Simulation summary

Crystal; Space group; Case; Functional; Remark; Result
BaSr3Au6; Amm2; -; PET-OMAD-S (machine-learned potential); -; "transverse speed of sound in a polycrystal 1.265 km/s; elastic Debye temperature 140.7 K"
Hf₂NiAg₃(110) surface; P4mm; 7.2-Å-thick slab; DFT-PBEsol; -; work function 4.40 eV
InAl₃BAs₅; R3m; -; DFT-HSE06; -; "calculated widest gap near the Fermi level 0.330 eV; calculated gap between filled and empty levels 0.330 eV"
LaAl; Cmcm; Sn substituting for Al (10-fold site), 1 in 16; PET-OMat-S (machine-learned potential); -; substitution energy -0.52 eV
ScZrIn; I4mm; (100) surface, 4.9 Å film; DFT-r2SCAN; -; "mean distance to the nearest neighbour 3.000 Å; distance between the film's outermost nuclei 3.504 Å; shortest distance between two atoms 2.809 Å"
Ba2BiTaO6; R-3; Ga substituting for Ta, 1 in 4; DFT-r2SCAN; -; substitution energy 6.70 eV
CaScAu4; P4/mmm; (101) surface, 13.3 Å film; DFT-HSE06; -; calculated band gap 0.00 eV
ordered ZnS₀.₇₅Te₀.₂₅; Amm2; neutral Te_S defect (site 2 of 2), supercell size: 32 atoms; DFT-r2SCAN; -; "calculated widest gap near the Fermi level 1.344 eV; calculated gap between filled and empty levels 1.344 eV"
Ca₂ScBiO₆; P2₁/c; Sb_Bi defect, 1-in-4 replacement; optB86b-vdW; doubtful: it includes the strain energy of another functional's geometry; substitution energy -2.50 eV
MnIn2HfO6; R3; neutral In vacancy (site 2 of 2), 40-atom cell; DFT-r2SCAN; -; "net spin moment of the cell 17 μB; largest spin moment on one atom 4.528 μB"
Sr₂P(001) surface; Fd3̄m; 9.3-Å-thick slab; DFT-HSE06; -; work function 2.63 eV
CdInSbSe(112̄0) surface; R3m; 11.2-Å-thick slab; DFT-HSE06; -; "mean distance to the nearest neighbour 2.680 Å; distance between the film's outermost nuclei 9.873 Å; shortest distance between two atoms 2.589 Å"
GdBiO₃; Cm; -; DFT-r2SCAN; -; "shear modulus (Hill average) 28.19 GPa; Young's modulus (Hill average) 73.33 GPa; largest spin moment on one atom 6.906 μB; Poisson's ratio (Hill average) 0.301"
Tl₂PdHg₂Cl₈; C2/m; Ca_Tl defect, 1-in-4 replacement; TASK; doubtful; largest spin moment on one atom 0.466 μB
Ga₅PAs₃Sb; R3m; Si_As defect (site 1 of 3), 1-in-12 replacement; r2SCAN+rVV10; doubtful: the moment doesn't fit the electron count, so bands are partly filled on this k-mesh; calculated gap between filled and empty levels 0.000 eV
FeF₂(110) surface; C2/m; 9.2-Å-thick slab; DFT-r2SCAN; not the ground state; calculated band gap 0.31 eV